DFT results

monoclinic K3YbAt6 [C2]
functional: r2SCAN+rVV10
volume: 47.8 Å³/atom